DFT results

compound & symmetry & system & theory & remark & result \\
\hline
ferroelectric orthorhombic hafnia & - & point defect O$_{i}$, total spin moment of 1 μB in the +1 charge state and 0 μB in the 0 charge state & HSE06 & one charge is never the lowest (negative U); the carrier changes its orbital on the way; such barriers missed their lab check, and real ones can be far lower & activation barrier for capture of a hole at charge 0, Marcus model 0.04 eV \\
aluminum nitride (AlN) & - & point defect Sb$_{N}$, total spin moment of 0 μB in the 0 charge state and 1 μB in the -1 charge state & HISS & from an extrapolated curve; such barriers missed their lab check, and real ones can be far lower & electron capture barrier from Marcus theory (initial charge state 0) 0.14 eV \\
anatase titanium dioxide & No. 141 & point defect V$_{Ti}$, M$_{tot}$ = 1 μ_B at q = -1, M$_{tot}$ = 0 μ_B at q = -2, metastable state at q = -1 & HISS & one charge is never the lowest (negative U); the host also self-traps holes; such barriers missed their lab check, and real ones can be far lower & activation barrier for capture of a hole at charge -2, Marcus model 0.02 eV \\
beta-gallium(III) oxide & - & point defect Se$_{O}$, on O bonded to 4 Ga at 2.01 Å on average, magnetization 0 μB per cell at charge +6 and 1 μB per cell at charge +5 & DD-r²SCAN & it has rearranged away from the named sites; one charge is never the lowest (negative U); an unsure charge correction; the host also self-traps holes; from an extrapolated curve; such barriers missed their lab check, and real ones can be far lower & activation barrier for capture of a hole at charge +5, Marcus model 0.01 eV \\